First-principles data

Within r²SCAN, Gd₂MoO₅ [Cm] (remark: the magnetic order is undecided) is found to have a net magnetic moment μ of 0.04 Bohr magnetons per atom.